First-principles data

formula & symmetry & method & remark & calculated extent of occupied surface states into the band gap [eV] \\
\hline
Hg$_{2}$GeSiP$_{4}$ & I$\bar{4}$ & a search for surface states (r²SCAN) & a learned potential puts a cut that couldn't be used 0.10 J/m² lower & 0.00 \\
Ba3Hf2O7 & I4/mmm & a search for surface states (r²SCAN) & - & 0.02 \\
β-beryllia & - & a search for surface states (r²SCAN) & - & 0.25 \\
double perovskite TaScBa$_{2}$O$_{6}$ & Fm$\bar{3}$m & a search for surface states (r²SCAN) & - & 0.90 \\